DFT results

With LAK on r2SCAN geometries, we obtain for an In atom (bonded to 6 O; 3.58 Å from the defect) at an O vacancy (charge +2; the missing O was bonded to 1 In, 1 Ga and 1 Zn; nearest metals Zn at 1.7 Å, In at 2.1 Å, Ga at 2.9 Å, Zn at 3.2 Å and Zn at 3.5 Å) in amorphous InGaZnO4 (cooled at 270 K/ps) (remark: such values missed their lab check, which had only other elements; a learned potential made the glass; includes a lasting rearrangement of the glass) a quadrupole coupling C_Q of ¹¹⁵In of 175 MHz.